First-principles data

- ThAu (Cmcm, No. 63): r²SCAN bulk modulus B 97 GPa